amorphous InGaZnO$_{4}$ with a low mass density of 4.75 g cm⁻³, O atom (neighbours Ga at 1.86 Å (which has 4 O), Ga at 1.87 Å (3 O), Ga at 1.94 Å (4 O); 3.0 Å from the defect) at an O vacancy (charge +1; the missing O was bonded to 1 Ga and 2 Zn; nearest metals Ga at 1.8 Å, Zn at 2.6 Å, Zn at 2.8 Å, In at 3.0 Å and Ga at 3.7 Å) by r²SCAN (remark: not checked against measurements; a learned potential made the glass; this form is never the stable one in HSE06) -> isotropic ¹⁷O hyperfine coupling -45.5 MHz, principal ¹⁷O hyperfine value (smallest in size) -33.7 MHz, principal ¹⁷O hyperfine value (middle in size) -33.9 MHz, principal ¹⁷O hyperfine value (largest in size) -68.7 MHz